Simulation summary

| formula | space group | functional | result |
|---|---|---|---|
| Y3PtGa3Sn2 | P-62m | r²SCAN | field gradient Vzz (Sn) -20.4 ×10²¹ V/m²; field gradient's asymmetry (Sn) 0.00 |
| C15H10Cl2O | P-1 | r2SCAN+rVV10 | field gradient Vzz (O) -17.4 ×10²¹ V/m²; field gradient's asymmetry (O) 0.15; quadrupole coupling size (O) 10.7 MHz; highest NQR line (O) 3.21 MHz |
| MgZnGa5 | P4/mmm | r²SCAN | field gradient Vzz (Mg) 0.36 ×10²¹ V/m²; field gradient's asymmetry (Mg) 0.00; quadrupole coupling size (Mg) 1.74 MHz; highest NQR line (Mg) 0.523 MHz |
| RaYb2F8 | C2/m | r²SCAN | field gradient Vzz (Ra) 4.54 ×10²¹ V/m²; field gradient's asymmetry (Ra) 0.18 |